Cu$_{2}$SiSr (space group R$\bar{3}$m) | r2SCAN meta-GGA | DOS(E$_{F}$) 0.30 per eV per atom
Y5CoAg2 (space group Pbam) | r2SCAN meta-GGA | DOS(E$_{F}$) 0.85 per eV per atom
Al$_{9}$Ir$_{4}$Sc$_{11}$ (space group Cmmm) | r2SCAN meta-GGA | DOS(E$_{F}$) 0.44 per eV per atom
V3AlC (space group Pnma) | r2SCAN meta-GGA | DOS(E$_{F}$) 0.74 per eV per atom
CsInPuSe3 (space group P21/m) | r²SCAN+rVV10 | DOS(E$_{F}$) 0.41 per eV per atom
Al$_{9}$BaSr$_{2}$ (space group R$\bar{3}$m) | r2SCAN meta-GGA | DOS(E$_{F}$) 0.46 per eV per atom
Tb4CoCd (space group F-43m) | r2SCAN meta-GGA | DOS(E$_{F}$) 0.67 per eV per atom
Al$_{2}$Mg (space group P6$_{3}$/mmc) | r2SCAN meta-GGA | DOS(E$_{F}$) 0.37 per eV per atom